DFT (r2SCAN) gives Nb2Co3Ir (P63/mmc, No. 194) a bandgap calculated with spin–orbit coupling (SOC) of 0.00 eV.
hybrid DFT (HSE06) gives Y2SiTe (R3m, No. 160) a bandgap calculated with spin–orbit coupling (SOC) of 0.00 eV.
DFT (r2SCAN) predicts that SrMg2PtGe (I4mm, No. 107) has a bandgap calculated with spin–orbit coupling (SOC) of 0.00 eV.
hybrid DFT (HSE06) gives SrCuSb (P-6m2) a bandgap calculated with spin–orbit coupling (SOC) of 0.00 eV.
r2SCAN+rVV10 predicts that SrNiBi2 (C2/m, No. 12) has a bandgap calculated with spin–orbit coupling (SOC) of 0.00 eV.
DFT (r2SCAN) predicts that ordered Hf0.5Zr0.5In (P4/mmm, No. 123) has a bandgap calculated with spin–orbit coupling (SOC) of 0.00 eV.
DFT (r2SCAN) predicts that Y2Au3Ga5 (Cmc21, No. 36) has a bandgap calculated with spin–orbit coupling (SOC) of 0.00 eV.
hybrid DFT (HSE06) gives Tl4Pm3ErS8 (R-3m) (remark: 4f levels left out) a bandgap calculated with spin–orbit coupling (SOC) of 2.07 eV.
r2SCAN+rVV10 gives Y6RuBi2 (P-62m, No. 189) a bandgap calculated with spin–orbit coupling (SOC) of 0.00 eV.
hybrid DFT (HSE06) gives Cs4CaPb3F12 (Im-3m, No. 229) a bandgap calculated with spin–orbit coupling (SOC) of 3.60 eV.
r2SCAN+rVV10 gives K3Pu3SnSe8 (R-3m) a bandgap calculated with spin–orbit coupling (SOC) of 0.00 eV.
DFT (r2SCAN) predicts that Ta2VAu2 (I4/mmm, No. 139) has a bandgap calculated with spin–orbit coupling (SOC) of 0.00 eV.
hybrid DFT (HSE06) predicts that La6Sb5As (C2/m, No. 12) has a bandgap calculated with spin–orbit coupling (SOC) of 0.00 eV.
Experimentally, Cu3Au (Fm-3m) has a band gap of 0 eV (a metal, no gap). DFT (r2SCAN) predicts that Cu3Au (P63/mmc, No. 194) has a bandgap calculated with spin–orbit coupling (SOC) of 0.00 eV.
hybrid DFT (HSE06) gives LiPaPt2P2 (P-3m1, No. 164) a bandgap calculated with spin–orbit coupling (SOC) of 0.00 eV.
DFT (r2SCAN) gives Ni2PtAu (Pmmm, No. 47) a bandgap calculated with spin–orbit coupling (SOC) of 0.00 eV.
r2SCAN+rVV10 gives AuInZrTe3 (Cmcm, No. 63) a bandgap calculated with spin–orbit coupling (SOC) of 0.00 eV.
DFT (r2SCAN) predicts that Hf3AuN (Pm-3m, No. 221) has a bandgap calculated with spin–orbit coupling (SOC) of 0.00 eV.
hybrid DFT (HSE06) gives Sr2RhIrN2 (Pmmm, No. 47) a bandgap calculated with spin–orbit coupling (SOC) of 0.00 eV.
r2SCAN+rVV10 gives La6SbP3S2 (C2/m, No. 12) a bandgap calculated with spin–orbit coupling (SOC) of 0.00 eV.
DFT (r2SCAN) gives HfZr2Ni2Pd2Sb4 (Pm, No. 6) a bandgap calculated with spin–orbit coupling (SOC) of 0.00 eV.
DFT (r2SCAN) gives Rh2PdSn4 (R-3m, No. 166) a bandgap calculated with spin–orbit coupling (SOC) of 0.00 eV.
hybrid DFT (HSE06) gives InGe2SbTe5 (P3m1, No. 156) a bandgap calculated with spin–orbit coupling (SOC) of 0.00 eV.
hybrid DFT (HSE06) predicts that K4Zn3SnF12 (Im-3m) has a bandgap calculated with spin–orbit coupling (SOC) of 4.51 eV.
DFT (r2SCAN) predicts that Sc7SnS5 (Cmcm) has a bandgap calculated with spin–orbit coupling (SOC) of 0.00 eV.
As measured, AgTe (orthorhombic, Pnma) has a band gap of 0.73 eV. hybrid DFT (HSE06) gives AgTe (C2/m) a bandgap calculated with spin–orbit coupling (SOC) of 0.00 eV.
DFT (r2SCAN) gives Ba3PtO6 (C2/m, No. 12) a bandgap calculated with spin–orbit coupling (SOC) of 0.10 eV.
r2SCAN+rVV10 gives Rb4LiPa3Te8 (R-3m) a bandgap calculated with spin–orbit coupling (SOC) of 0.00 eV.
DFT (r2SCAN) gives PdAu4Sn (C2/m, No. 12) a bandgap calculated with spin–orbit coupling (SOC) of 0.00 eV.
DFT (r2SCAN) gives Ba2PdPt4Sn3 (P-4m2, No. 115) a bandgap calculated with spin–orbit coupling (SOC) of 0.00 eV.
DFT (r2SCAN) predicts that Y2Au4InAl3 (P-4m2) has a bandgap calculated with spin–orbit coupling (SOC) of 0.00 eV.
r2SCAN+rVV10 gives ordered AgTe0.5Se0.5 (P1, No. 1) a bandgap calculated with spin–orbit coupling (SOC) of 0.00 eV.